Computed values

compound & space group & case & theory & remark & isotropic ²⁹Si hyperfine coupling a [MHz] & axial ²⁹Si hyperfine coupling b (A∥ = a + 2b) [MHz] \\
\hline
β-trisilicon tetranitride & - & carbon substitutional on nitrogen neighboring a nitrogen vacancy, charge +1, spin 1/2, on the N site with 3 Si at a mean 1.74 Å and the N site with 3 Si at a mean 1.74 Å, about C1 symmetry, nucleus: Si with 3 N at 1.73 to 1.75 Å and 1 C at 1.82 Å, 1.82 Å from the atom with the most spin & DD-PBE0 on HSE06 geometries & this charge is never the stable one; the isotropic part lacks core polarization & 35.2 & -1.07 \\
sinoite (disilicon dinitride oxide) & - & iron substitutional on silicon, charge -2, spin 2, about C1 symmetry, nucleus: Si with 1 O at 1.64 Å and 3 N at 1.64 to 1.75 Å, 3.04 Å from the atom with the most spin & HSE & the isotropic part lacks core polarization & 2.00 & -0.48 \\
4H-carborundum & #186 & tungsten substitutional on silicon, 4H polytype, charge +1, spin 1/2, on the quasi-cubic site of Si, about Cs symmetry, nucleus: Si with 4 C at 1.87 to 1.90 Å, 3.09 Å from the atom with the most spin & r2SCAN on HSE06 geometries & the isotropic part lacks core polarization & -74.3 & -3.92 \\
diamond cubic elemental silicon & #227 & zirconium at an interstitial site, charge +2, spin 1, about C3v symmetry, nucleus: Si with 4 Si at 2.34 to 2.46 Å and 1 Zr at 2.85 Å, 2.85 Å from the atom with the most spin, mean of 3 alike & DD-PBE0 on HSE06 geometries & the isotropic part lacks core polarization & -3.26 & -6.30 \\
alpha-quartz SiO2 & P3221 & interstitial H next to interstitial O, charge 0, spin 1/2, about C1 symmetry, nucleus: Si with 5 O at 1.63 to 1.95 Å, 1.95 Å from the atom with the most spin & DD-PBE0 on HSE06 geometries & the isotropic part lacks core polarization & 26.4 & -0.84 \\
zinc-blende Si0.5Ge0.5 & #216 & germanium vacancy neighboring fluorine at an interstitial site, an ordered alloy, charge -2, spin 1/2, about Cs symmetry, nucleus: Si with 4 Ge at 2.40 Å, 6.13 Å from the atom with the most spin, mean of 2 alike & PBEsol on HSE06 geometries & the isotropic part lacks core polarization & -10.9 & -0.99 \\
HfSiO4 & I41/amd & Si on Hf's site, charge +2, spin 1, about C1 symmetry, nucleus: Si with 4 O at 1.60 to 1.72 Å, 1.72 Å from the atom with the most spin & DD-PBE0 on HSE06 geometries & a lower, rearranged state exists; the isotropic part lacks core polarization & 14.8 & -0.48 \\